crystal, symmetry, system, method, remark, ΔE_sub [eV]
Cd₆MgTe₇, "Cm, #8", "zinc on the cadmium site (site 3 of 3), 1 in 12", HSE06, -, 0.0
Ge₃Zr₂TiO₉, "P3, #143", "gallium on the germanium site (site 2 of 3), 1 in 9", HSE06, -, 0.5
TiSe₂ (titanium(IV) selenide), "C2/m, #12", "indium on the titanium site, 1 in 12", PET-OMat-S (machine-learned potential), doubtful: it includes the strain energy of another functional's geometry, 2.9
Al₄Ga₂PdLa, "P4/mmm, #123", "gold on the palladium site, 1 in 4", LDA, doubtful: it includes the strain energy of another functional's geometry, 0.8
Ga₇N₂P₃As₂, "P1, #1", "carbon on the nitrogen site (site 2 of 2), 1 in 4", r²SCAN, doubtful, 1.7
Sn2Ge2STe3, R3m, "Sb substituting for Sn (3-fold site), 1 in 8", LDA, doubtful: it includes the strain energy of another functional's geometry, 1.0
AlRu₂Si, "P4/mmm, #123", "iron on the ruthenium site, 1 in 16", r²SCAN, -, 1.2
AgNCO, "P2₁/m, #11", "selenium on the silver site, 1 in 8", r²SCAN, doubtful: it includes the strain energy of another functional's geometry, 1.8